Computed values

With transition-state theory on PBEsol with r²SCAN+rVV10's prefactor, we obtain for an individual Ta adatom at the Re(0001) B-step with triangular microfacets (remark: the same calculation in r2SCAN+rVV10 missed its lab check on barriers) a terrace hopping rate per path at 25 °C of 5e+07 s⁻¹, a terrace hopping rate per path at 100 °C of 4.1e+08 s⁻¹, a terrace hopping rate per path at 250 °C of 4.6e+09 s⁻¹ and a terrace hopping rate per path at 400 °C of 1.7e+10 s⁻¹.